DFT results

Sr3Au4Al2 [C2/m], (010) surface, 9.1 Å film
functional: GGA-PBEsol
surface energy: 0.90 J/m²

Rh4Ni [I4/m], neutral Rh vacancy, 30-atom cell, Rh-rich
functional: GGA-PBEsol
formation energy: 1.99 eV